Simulation summary

formula & symmetry & functional & remark & energy of mixing from Pt3Cu2Al3 and Pt3Ni2Al3 in the P4mm structure [meV/atom] \\
\hline
Pt6Cu3NiAl6 & I4mm & vdW-DF-C09 & doubtful: it includes the strain energy of another functional's geometry & -14.79 \\